DFT results

compound & symmetry & theory & result \\
\hline
Ca$_{2}$PdIn$_{8}$ & P4/mmm & DFT-r2SCAN & elastic stiffness constant C$_{11}$ 88.9 GPa; elastic stiffness constant C$_{12}$ 29.5 GPa; elastic stiffness constant C$_{13}$ 36.0 GPa; elastic stiffness constant C$_{33}$ 81.8 GPa; elastic stiffness constant C$_{44}$ 28.0 GPa; elastic stiffness constant C$_{66}$ 22.8 GPa \\
ScFeAl & Amm2 & DFT-r2SCAN & elastic stiffness constant C$_{44}$ 78.9 GPa; elastic stiffness constant C$_{55}$ 55.0 GPa; elastic stiffness constant C$_{66}$ 56.3 GPa \\